V_O–S pair near the amorphous Al2O3/β-Ga2O3(-201) heterointerface, distance from interface 1 into the amorphous Al2O3: 1.1 Å by TASK (remark: one site in one model; one charge is only metastable; the glass itself may hold the carrier; the passivant doesn't stay bonded at the defect; includes a wider rearrangement of the stack; the same calculation in HSE06 missed its lab check) => (+5/+4) charge transition level above the VBM of β-Ga2O3 0.22 eV
an O vacancy with added N near the interface of amorphous SiO2 on β-Ga2O3(-201), 1.0 Å into the β-Ga2O3 from interface 1 by HISS (remark: one site in one model; the passivant doesn't stay bonded at the defect; includes a wider rearrangement of the stack; the same calculation in HSE06 missed its lab check) => (+5/+4) charge transition level above the VBM of β-Ga2O3 1.44 eV, (+4/-1) charge transition level above the VBM of β-Ga2O3 2.50 eV